Relaxed structures from a DFT study of B on Al's site next to Sc on Al's site in AlN (P63mc)

They can include metastable forms, forms that only their symmetry keeps from distorting, and reference structures, such as a clean host or a free molecule. Many lattices were held, and may come from another functional. Learned potentials proposed many of the starting structures, and made any amorphous part.

A supercell with the defect (78 Al, 1 B, 80 N and 1 Sc atoms, charge -1, net moment 1 μB), relaxed in HSE06:
160
Lattice="-12.4285 0 0 6.2142 -5.3817 9.9579 -1.5536 13.4542 0" pbc="T T T"
Al -3.102 1.797 0.005
Al -1.559 4.483 0.009
Al -7.731 4.55 0.011
Al -12.439 7.18 0.004
Al -6.197 7.203 0.003
Al -10.919 9.901 0.005
Al -7.77 9.863 0.004
Al -4.648 9.876 0.002
Al -1.532 9.872 0.015
B -12.498 12.495 0.037
Al -3.054 12.566 0.003
N -12.446 12.522 1.714
N -7.774 -0.897 1.893
N -4.663 -0.9 1.899
N -1.558 -0.897 1.901
N -6.214 1.798 1.901
N -3.111 1.797 1.906
N -0.007 1.787 1.889
N -10.876 4.493 1.904
N -7.754 4.5 1.914
N -4.66 4.487 1.9
N -1.56 4.485 1.911
N -9.322 7.178 1.897
N -6.208 7.186 1.904
N -3.107 7.174 1.901
N -0.004 7.17 1.907
N -1.558 9.847 1.911
N -10.88 9.856 1.902
N -7.768 9.862 1.903
N -4.657 9.866 1.901
N -9.335 1.799 1.976
Al -10.884 0.861 2.43
Al -10.901 11.666 2.428
Al -1.544 11.658 2.436
Al -7.778 0.902 2.485
Al -4.664 0.897 2.488
Al -1.555 0.898 2.484
Al -9.319 3.594 2.492
Al -6.213 3.592 2.496
Al -3.111 3.589 2.498
Al 0.004 3.58 2.473
Al -10.873 6.281 2.494
Al -7.765 6.29 2.494
Al -4.661 6.279 2.49
Al -1.555 6.276 2.497
Al -9.324 8.969 2.489
Al -6.21 8.978 2.498
Al -3.111 8.965 2.5
Al -0.001 8.961 2.493
Al -7.776 11.661 2.483
Al -4.66 11.658 2.493
N -9.334 -1.788 4.352
N -6.217 -1.801 4.382
N -3.109 -1.804 4.399
N 0.009 -1.79 4.351
N -7.759 0.889 4.393
N -4.662 0.898 4.387
N -1.56 0.898 4.385
N 1.543 0.871 4.357
N -9.317 3.601 4.402
N -6.214 3.592 4.401
N -3.114 3.591 4.401
N 0.002 3.584 4.383
N -7.767 6.287 4.389
N -4.663 6.278 4.384
N -1.553 6.276 4.398
N 1.556 6.283 4.4
N -9.322 8.965 4.389
N -6.208 8.977 4.394
N -3.108 8.962 4.402
N 0.003 8.963 4.388
Al -9.327 1.787 4.941
Al -7.77 -0.906 4.974
Al -4.668 -0.899 4.976
Al -1.549 -0.901 4.968
Al 1.551 -0.903 4.975
Al -6.216 1.793 4.981
Al -3.11 1.793 4.983
Al 0.003 1.784 4.961
Al -7.766 4.498 4.993
Al -4.665 4.494 4.998
Al -1.551 4.478 4.979
Al 1.554 4.484 4.979
Al -9.314 7.174 4.996
Al -6.214 7.182 4.981
Al -3.114 7.162 4.989
Al 0 7.174 4.987
Al -7.768 9.861 4.987
Al -4.659 9.858 5.02
Al -1.548 9.872 4.959
Al 1.554 9.872 4.963
N -6.232 -3.606 6.878
N -3.083 -3.614 6.936
N 0.023 -3.579 6.853
N 3.107 -3.587 6.866
N -7.756 -0.913 6.88
N -4.675 -0.883 6.864
N -1.552 -0.897 6.863
N 1.558 -0.898 6.875
N -6.218 1.8 6.879
N -3.11 1.8 6.885
N 0.006 1.793 6.866
N 3.108 1.793 6.861
N -7.764 4.504 6.899
N -4.669 4.503 6.903
N -1.551 4.477 6.879
N 1.554 4.484 6.88
N -3.119 7.142 6.886
N -9.307 7.163 6.905
N -6.218 7.186 6.852
N 0 7.171 6.891
Al -3.058 8.943 7.444
Al -6.183 -1.826 7.499
Al -3.136 -1.778 7.489
Al -0.005 -1.791 7.465
Al 3.115 -1.797 7.468
Al -7.767 0.887 7.459
Al -4.666 0.901 7.471
Al -1.551 0.897 7.466
Al 1.558 0.899 7.46
Al -6.219 3.59 7.478
Al -3.115 3.599 7.474
Al 0.003 3.585 7.465
Al 3.114 3.59 7.462
Al -7.724 6.302 7.523
Al -4.711 6.309 7.516
Al -1.559 6.268 7.478
Al 1.562 6.275 7.477
Al 0.007 8.974 7.468
Al 3.099 8.965 7.471
Al -6.251 8.955 7.558
N -1.42 -4.556 9.305
N -3.064 -1.567 9.345
N -4.828 -4.902 9.44
N 1.577 -4.484 9.368
N 4.638 -4.485 9.365
N -6.225 -1.8 9.401
N 0.01 -1.784 9.368
N 3.106 -1.791 9.369
N -4.679 0.933 9.368
N 1.561 0.908 9.366
N 4.655 0.897 9.366
N -1.529 0.96 9.367
N -6.222 3.58 9.374
N -3.13 3.623 9.374
N 0.011 3.607 9.367
N 3.12 3.602 9.368
N -1.569 6.262 9.376
N 1.583 6.285 9.376
N -4.839 6.354 9.443
N -7.632 6.302 9.455
Sc -3.205 -3.6 9.797
Al -6.195 -3.659 9.932
Al 0.021 -3.592 9.953
Al -4.662 -0.866 9.95
Al 1.56 -0.891 9.955
Al -3.115 1.813 9.951
Al 3.114 1.803 9.956
Al -3.149 7.168 9.953
Al 0.001 7.175 9.953
